Simulation summary

corundum-type titanium(III) oxide(11-23) slab (#167)
functional: r²SCAN
specific surface energy: 1.57 J m-2

Mg2 Te3 Zn1 (#9)
functional: HSE
theoretical band-gap energy: 2.85 eV

NaBa2O (Cmme), wavelength: 555, thickness: 200
functional: PBEsol, from the optical spectrum
free-carrier plasma energy: 2.29 eV

Li4 Ni1 O7 Si2 (#9)
functional: r²SCAN+U
remark: the magnetic order is undecided
net magnetic moment μ: 0.00 μB/atom